First-principles data

## FeAl (space group Pnma)
MACE-MPA-0 (machine-learned potential) results
formation energy from the elements: -0.3 eV atom⁻¹
observed: FeAl (B2, Pm-3m): formation enthalpy -50 kJ/mol

## Sr2AgGa (space group R3m)
PBEsol results
formation energy from the elements: -0.3 eV atom⁻¹

## Ti5Ir6Al (space group Immm)
optB88-vdW results
remark: doubtful: it includes the strain energy of another functional's geometry
formation energy from the elements: -0.9 eV atom⁻¹

## YLu2Cu3 (space group P4/mmm)
PBEsol results
formation energy from the elements: -0.2 eV atom⁻¹

## Sn6GePb5 (space group P3m1)
PBEsol results
formation energy from the elements: 0.2 eV atom⁻¹

## BaSrAl4Se4Te4 (space group C222)
PET-MAD-S 1.6 (machine-learned potential) results
formation energy from the elements: -1.3 eV atom⁻¹

## TiMo2Mn (space group F-43m)
RPA@PBEsol results
remark: doubtful: it includes the strain energy of another functional's geometry
formation energy from the elements: -0.1 eV atom⁻¹

## MgAg2ZrSe4 (space group I-4)
PET-OMat-S (machine-learned potential) results
formation energy from the elements: -0.8 eV atom⁻¹

## Sc4RuCo3 (space group P4/mmm)
SevenNet-l3i5 (machine-learned potential) results
formation energy from the elements: -0.4 eV atom⁻¹

## MnFe3Te4 (space group P-42m)
r²SCAN results
formation energy from the elements: -0.1 eV atom⁻¹

## Ti2VS2Se4 (space group P3m1)
HSE06+D3(BJ) results
remark: doubtful: it includes the strain energy of another functional's geometry
formation energy from the elements: -1.1 eV atom⁻¹

## ZnNi3S4 (space group P-43m)
PBEsol results
formation energy from the elements: -0.3 eV atom⁻¹

## Rh2Au4In7Sn (space group Pm)
PBEsol results
formation energy from the elements: -0.2 eV atom⁻¹

## FePtNi14 (space group Amm2)
PBEsol results
formation energy from the elements: 0.0 eV atom⁻¹

## Sr2NiSO6 (space group I4/m)
r²SCAN results
remark: doubtful
formation energy from the elements: -2.0 eV atom⁻¹

## NaSrTiNbO6 (space group F-43m)
MACE-MPA-0 (machine-learned potential) results
formation energy from the elements: -2.9 eV atom⁻¹

## Sb3Se3O (space group P63/m)
HSE06 results
remark: doubtful: it includes the strain energy of another functional's geometry
formation energy from the elements: -0.4 eV atom⁻¹

## Cs3PSeS2 (space group Cm), Cm atomic arrangement with 33% mixed pairs
PBEsol+D3 results
remark: doubtful: it includes the strain energy of another functional's geometry
formation energy from the elements: -1.2 eV atom⁻¹

## K2PbBr4 (space group C2/m)
RPA@r2SCAN results
formation energy from the elements: -1.6 eV atom⁻¹

## Rb3AsS4 (space group I-43m)
r2SCAN+D3(BJ)-ATM results
formation energy from the elements: -1.1 eV atom⁻¹

## Mg4CoCu3 (space group P4/mmm)
PBEsol results
formation energy from the elements: 0.0 eV atom⁻¹

## Sn3TiTe8 (space group C2/m)
rev-vdW-DF2 results
formation energy from the elements: -0.2 eV atom⁻¹

## Ca2SnBiO6 (space group R3)
HSE06 results
remark: doubtful: it includes the strain energy of another functional's geometry
formation energy from the elements: -2.0 eV atom⁻¹

## La3Cu2Zn4 (space group C2/m)
HSE06 results
formation energy from the elements: -0.3 eV atom⁻¹